DFT results

Task: estimate the DD-PBE0 on HSE06 geometries result for the (C_O–C_Si) defect complex in low quartz (SiO2) (charge +1, spin 1/2, about C1 symmetry, nucleus: O with 1 C at 1.33 Å and 1 Si at 1.67 Å, 1.33 Å from the atom with the most spin).
Answer: isotropic part of the ¹⁷O hyperfine tensor -24.5 MHz, anisotropic ¹⁷O hyperfine coupling constant b (A∥ = a + 2b) -29.8 MHz, ¹⁷O quadrupole coupling constant -9.80 MHz and N↑ − N↓ in the atom's Voronoi cell 0.153 electrons

Task: estimate the RPBE//rev-vdW-DF2 result for MoOBr3 adsorbed on Si-terminated tetragonal MoSi2(112) (remark: the same calculation in rev-vdW-DF2 missed its lab check on binding energies; some starts fell apart, so it may be short-lived).
Answer: harmonic free energy of adsorption at 10 Pa and 200 °C -0.42 eV, harmonic free energy of adsorption at 10 Pa and 300 °C -0.11 eV and harmonic free energy of adsorption at 10 Pa and 400 °C 0.20 eV